amorphous InGaZnO4 (cooled at 270 K/ps), O atom (bonded to 1 In and 2 Ga; 2.20 Å from the defect) at an O vacancy (charge +2; the missing O was bonded to 2 In and 1 Zn; nearest metals Zn at 2.0 Å, In at 2.0 Å, In at 2.6 Å, Ga at 3.1 Å and Ga at 3.2 Å)
functional: r²SCAN
remark: such values missed their lab check; a learned potential made the glass
¹⁷O quadrupolar coupling constant C_Q: 5.29 MHz
electric-field-gradient (EFG) asymmetry η: 0.46

quartz (SiO2) (No. 154), V_Si–V_O, net spin 0 μB at charge +2 and 1 μB at charge +1, in a metastable form at charge +2
functional: r²SCAN
remark: a lower electronic state was found; it has rearranged away from the named sites; one charge is never the lowest (negative U); an unsure charge correction; less sure for a partly filled level; one charge would lose its carrier to a band; this method missed its lab check
E(+2/+1) - E_VBM: -0.32 eV
E_CBM - E(+2/+1): 6.93 eV